Simulation summary

r2SCAN run on In4Y3Ge (No. 140) finished: Ge 4s orbital occupancy per atom = 1.4, E_F-referenced center of mass of the occupied Ge 4s partial DOS = -8.09 eV, Ge 4p orbital occupancy per atom = 2.8, E_F-referenced center of mass of the occupied Ge 4p partial DOS = -1.84 eV